- Cd6S2SeTe3 (Cm), +2% biaxial strain in the (001) plane: HSEsol calculated energy band gap 1.12 eV
- ordered CdBe2Se1.5Te1.5 (P3m1), +2.4% biaxial strain in the (0001) plane, other dimensions held: r²SCAN calculated energy band gap 1.01 eV
- KAg3ZrSe2S2 (Cmm2), +1% biaxial strain in the (001) plane: GLLB-SC calculated energy band gap 2.38 eV
- ScPd3B (Pm-3m), on the lattice of LaPd3B: EV93 calculated energy band gap 0.00 eV